[the Bethe-Salpeter equation (on r2SCAN's bands, from G0W0's gap)] vanadium antimonate [P2_1/m], gap: G0W0: theoretical excitation energy of the lowest bright exciton (using the G0W0 quasiparticle gap) = 3.38 eV
[the Bethe-Salpeter equation (on r2SCAN's bands, from G0W0's gap)] AgMgF5 [C2/c], gap: G0W0: theoretical excitation energy of the lowest bright exciton (using the G0W0 quasiparticle gap) = 3.75 eV
[the Bethe-Salpeter equation (on r2SCAN's bands, from G0W0's gap)] K2HfSe3 [C2/m], gap: G0W0: theoretical excitation energy of the lowest bright exciton (using the G0W0 quasiparticle gap) = 3.13 eV
[the Bethe-Salpeter equation (on r2SCAN's bands, from G0W0's gap)] KZn2(BO3)Cl2 [R32]: theoretical excitation energy of the lowest bright exciton (using the G0W0 quasiparticle gap) = 6.35 eV
[the Bethe-Salpeter equation (on r2SCAN's bands, from G0W0's gap)] Zn(BH4)2 [I4122]: theoretical excitation energy of the lowest bright exciton (using the G0W0 quasiparticle gap) = 7.04 eV
[the Bethe-Salpeter equation (on r2SCAN's bands, from G0W0's gap)] Na2PdO3 [C2/m]: theoretical excitation energy of the lowest bright exciton (using the G0W0 quasiparticle gap) = 2.15 eV
[the Bethe-Salpeter equation (on r2SCAN's bands, from G0W0's gap)] calcite-type GaBO3 [R-3c], gap: G0W0: theoretical excitation energy of the lowest bright exciton (using the G0W0 quasiparticle gap) = 6.75 eV
[the Bethe-Salpeter equation (on r2SCAN's bands, from G0W0's gap)] Na2Al4O7 [P-31m], gap: G0W0: theoretical excitation energy of the lowest bright exciton (using the G0W0 quasiparticle gap) = 6.73 eV
[the Bethe-Salpeter equation (on r2SCAN's bands, from G0W0's gap)] Si6B2As4O21 [P3], gap: G0W0: theoretical excitation energy of the lowest bright exciton (using the G0W0 quasiparticle gap) = 6.33 eV
[the Bethe-Salpeter equation (on r2SCAN's bands, from G0W0's gap)] KBa4B3N6 [Im-3m], gap: G0W0: theoretical excitation energy of the lowest bright exciton (using the G0W0 quasiparticle gap) = 3.88 eV
[the Bethe-Salpeter equation (on r2SCAN's bands, from G0W0's gap)] Hf2TiSiO8 [I-4m2], gap: G0W0: theoretical excitation energy of the lowest bright exciton (using the G0W0 quasiparticle gap) = 5.64 eV
[the Bethe-Salpeter equation (on r2SCAN's bands, from G0W0's gap)] LiScO2 [I41/amd], gap: G0W0: theoretical excitation energy of the lowest bright exciton (using the G0W0 quasiparticle gap) = 6.47 eV